Computed values

| Compound | System | Functional | Remark | Isotropic ²⁷Al hyperfine coupling a [MHz] | Axial ²⁷Al hyperfine coupling b (A∥ = a + 2b) [MHz] |
|---|---|---|---|---|---|
| wurtzite AlN | complex of a Ca dopant on an Al site and a Ge dopant on an Al site, charge -1, spin 1/2, about C1 symmetry, nucleus: Al with 4 N at 1.81 to 1.92 Å, 3.28 Å from the atom with the most spin | r2SCAN on HSE06 geometries | this charge is never the stable one; the isotropic part lacks core polarization | 16.2 | 1.64 |
| sapphire (Al2O3) | Pt dopant on an Al site, charge -1, spin 1, about C3 symmetry, nucleus: Al with 6 O at 1.84 to 2.01 Å, 2.81 Å from the atom with the most spin, mean of 3 alike | DD-PBE0 on HSE06 geometries | the isotropic part lacks core polarization | -3.08 | 0.65 |